{"formula": "clean Mo(110)", "case": "C atom (in C5H5; bonded to H and 2 C, and to Mo of the surface) of the adsorbed product of the step RuCp2 → Ru(C5H5)* + C5H5*, surface coverage 0.89 nm⁻²", "xc": "RPBE ΔSCF on r2SCAN+rVV10 geometries", "remark": "its lab check passed, but had no case like this; the product may have lower forms", "E_B(C 1s) (E_F = 0, calibrated to one experimental line) [eV]": 284.06}
{"formula": "bare (100) face of TiN", "case": "C atom (bonded to O and W, and to Ti of the surface) of intact adsorbed W(CO)6, surface coverage 0.86 nm⁻²", "xc": "RPBE ΔSCF on r2SCAN+rVV10 geometries", "remark": "its lab check passed, but had no case like this", "E_B(C 1s) (E_F = 0, calibrated to one experimental line) [eV]": 284.53}
{"formula": "H–Si(110) (one Si–H bond per top-layer atom)", "case": "C atom (in C2H5O2; bonded to 3 H and C) of reacted acetic acid (turned into C2H5O2 (with H from the slab, on Si)), surface coverage 0.80 nm⁻²", "xc": "HSE06 ΔSCF on r2SCAN+rVV10 geometries", "remark": "other products may be lower", "BE(C 1s) relative to E_vac of the surface prior to adsorption (single-line experimental calibration) [eV]": 289.78}
{"formula": "α-cristobalite SiO2(101) with 4.9 single silanols per nm²", "case": "C atom (in a molecule with no bond to the surface; bonded to 2 H and 2 C) of intact adsorbed (2,4-dimethylpentadienyl)(ethylcyclopentadienyl)ruthenium, coverage 0.61 per nm²", "xc": "HSE06 ΔSCF on r2SCAN+rVV10 geometries", "remark": "its lab check passed, but had no case like this", "BE(C 1s) relative to E_vac of the surface prior to adsorption (single-line experimental calibration) [eV]": 290.57}
{"formula": "amorphous InGaZnO₄ with 6.9 OH groups/nm²", "case": "C atom (bonded to 3 H and Al; C-Al 1.97 Å) of intact adsorbed AlMe2Cl, surface coverage 0.86 nm⁻²", "xc": "PBEsol ΔSCF on r2SCAN+rVV10 geometries", "remark": "its lab check passed, but had no case like this; one small patch, and a learned potential made the glass; the surface is metastable, as it has a lower form; a bond of the surface opens", "BE(C 1s) relative to E_vac of the surface prior to adsorption (single-line experimental calibration) [eV]": 288.35}
{"formula": "clean Ru(0001)", "case": "C atom (bonded to 3 H and C; one of 3 alike) of intact adsorbed tBuNH2, surface coverage 0.99 nm⁻²", "xc": "RPBE ΔSCF on r2SCAN+rVV10 geometries", "remark": "its lab check passed, but had no case like this", "E_B(C 1s) (E_F = 0, calibrated to one experimental line) [eV]": 284.64}
{"formula": "β-Si₃N₄(0001) slab terminated by 6.0 NH₂ and 6.0 NH per square nanometer of surface", "case": "C atom (bonded to 2 H, and to N of the surface) of intact adsorbed CH2, surface coverage 0.67 nm⁻²", "xc": "r2SCAN ΔSCF on r2SCAN+rVV10 geometries", "remark": "its lab check passed, but had no case like this; at best metastable, as a reacted form is lower", "BE(C 1s) relative to E_vac of the surface prior to adsorption (single-line experimental calibration) [eV]": 287.05}
{"formula": "bare NiSi (010) substrate (Pnma axes, b < a, c)", "case": "C atom (in CH3Zn; bonded to 3 H and Zn, and to Ni of the surface) of reacted ZnMe2 (split into CH3Zn (on Ni and Si) and CH3 (on Si)), surface coverage 0.89 nm⁻²", "xc": "PBEsol ΔSCF on r2SCAN+rVV10 geometries", "remark": "its lab check passed, but had no case like this; the thin slab distorts; the surface is metastable, as it has a lower form; other products may be lower", "E_B(C 1s) (E_F = 0, calibrated to one experimental line) [eV]": 283.42}
{"formula": "hydroxylated monoclinic HfO2(-111), with 2.3 terminal OH and 2.3 bridging OH per nm²", "case": "C atom (in C2H5S; bonded to 2 H, C and S) of the adsorbed product of the step OH* + EtSH → SEt* + H2O, coverage 0.76 per nm²", "xc": "r2SCAN ΔSCF on r2SCAN+rVV10 geometries", "remark": "its lab check passed, but had no case like this; the product may have lower forms", "BE(C 1s) relative to E_vac of the surface prior to adsorption (single-line experimental calibration) [eV]": 289.70}
{"formula": "Ir(111) with one fcc-bound O atom per four top-layer Ir atoms (2×2 periodicity)", "case": "C atom (in C2H5; bonded to 2 H and C, and to Ir of the surface) of reacted GaEt3 (split into C2H5Ga (on Ir and O), C2H5 (on O) and C2H5 (on Ir)), surface coverage 0.98 nm⁻²", "xc": "r2SCAN ΔSCF on r2SCAN+rVV10 geometries", "remark": "its lab check passed, but had no case like this; other products may be lower", "E_B(C 1s) (E_F = 0, calibrated to one experimental line) [eV]": 282.67}
{"formula": "clean W(110)", "case": "C atom (in C4H4; bonded to H and 2 C, and to 2 W of the surface) of reacted thiophene (split into C4H4 (on W) and S (on W)), surface coverage 0.88 nm⁻²", "xc": "PBEsol ΔSCF on r2SCAN+rVV10 geometries", "remark": "its lab check passed, but had no case like this; other products may be lower", "E_B(C 1s) (E_F = 0, calibrated to one experimental line) [eV]": 284.45}
{"formula": "hydroxylated β-Ga₂O₃(010) surface with 5.8 terminal and 5.8 bridging OH groups per nm²", "case": "C atom (in C2H5S; bonded to 2 H, C and S) of the adsorbed product of the step OH* + EtSH → SEt* + H2O, surface coverage 0.73 nm⁻²", "xc": "HSE06 ΔSCF on r2SCAN+rVV10 geometries", "remark": "its lab check passed, but had no case like this; the product may have lower forms", "BE(C 1s) relative to E_vac of the surface prior to adsorption (single-line experimental calibration) [eV]": 290.23}